We ran WC on Al7NP3As3 in R3m and found that its calculated band gap is 0.29 eV. We ran DFT (PBEsol) on Ba2Cu3Ag in Cm and found that its calculated band gap is 0.00 eV. We ran LAK on HfZrSeTe3 in Cm and found that its calculated band gap is 0.00 eV. When PbSi3O8 in P2/m is calculated with r2SCANh, the calculated band gap is 2.62 eV. We ran hybrid DFT (HSE06) on In2Al2P3Sb in R3m (on the lattice of Ga2Al2P3Sb) and found that its calculated band gap is 1.09 eV. When ordered InSb0.75P0.25 in P-43m is calculated with PBEsol+D3(BJ), the calculated band gap is 0.00 eV. We ran rSCAN on Sr2MgBN3 in P4/mmm and found that its calculated band gap is 0.95 eV. We ran r2SCAN+SOC on Al4GaNPAs3 in Cm and found that its calculated band gap is 0.84 eV. We ran rVV10 on germanium ditelluride in P2_1/c (at 6 GPa) and found that its calculated band gap is 0.00 eV. Experimentally, GeTe2 (cubic) has an optical gap of 0.7 eV (film, annealed at 200 °C, crystallised, some Te-Te bonds, Tauc plot). We ran hybrid DFT (HSE06) on La3Y3InGa2Ge3 in C2 (-1.5% biaxial strain in the (001) plane) and found that its calculated band gap is 0.00 eV. We ran LDA (VWN) on NiCuSn4 in P4/mmm and found that its calculated band gap is 0.00 eV. We ran PBEsol+D3(BJ) on sphalerite (zinc sulfide) and found that its calculated band gap is 2.20 eV. When it is measured, the band gap is 3.6 eV (sphalerite). When SnSTe in P6_3mc (+2% uniaxial strain along [1-100]) is calculated with HSE03+SOC, the calculated band gap is 0.00 eV. We ran DFT (PBEsol) on La2PtGe3 in Imm2 (on the lattice of La2PtSi3) and found that its calculated band gap is 0.00 eV. When InNbO4 in P21212 is calculated with DFT (PBEsol), the calculated band gap is 2.25 eV. We ran evGW0@r2SCAN on ordered In0.5Al0.5N in P3m1 and found that its calculated band gap is 2.16 eV. In experiments on In0.5Al0.5N (alloy, wurtzite, P63mc), the optical gap is 2.56 eV (film, sputtered on sapphire, degenerate n-type 10^20-10^21 cm-3, Burstein-Moss shifted).